First-principles data

As measured, unstrained Si (Fd-3m) has a hole mass of 0.5 m_e (density-of-states). At the r2SCAN level, 2H-elemental silicon (+2.4% uniaxial deformation along [0001], cell otherwise fixed) shows a directionally averaged hole effective mass (harmonic mean) of 0.261 mₑ, a strain energy per atom of 7.927 meV/atom and a uniaxial stress (+ tensile, − compressive) of 5.161 GPa.
At the BLYP level, In₂Ga₃AlN₆ (Cm) (remark: doubtful) shows a directionally averaged hole effective mass (harmonic mean) of 0.389 mₑ.
According to optB88-vdW, MgSnS₂ (P4/nmm) (2 GPa) has a directionally averaged hole effective mass (harmonic mean) of 0.923 mₑ.
According to PBE, tin(IV) oxide (P6₂22) (remark: doubtful) has a directionally averaged hole effective mass (harmonic mean) of 6.423 mₑ.
According to PBE, ScLuO₃ (P3m1) has a directionally averaged hole effective mass (harmonic mean) of 0.850 mₑ.
At the RPBE level, In₃AlN₄ (Cm) (+1.5% (001) biaxial strain, out-of-plane dimension fixed) (remark: doubtful: the gap is so narrow that the bands may be inverted) shows a directionally averaged hole effective mass (harmonic mean) of 0.139 mₑ.
At the r2SCAN level, an isolated sheet of germanium(II) sulfide shows a directionally averaged hole effective mass (harmonic mean) of 0.635 mₑ.
At the r2SCAN level, matlockite-type BaFCl (P4/nmm) (remark: doubtful) shows a directionally averaged hole effective mass (harmonic mean) of 1.605 mₑ.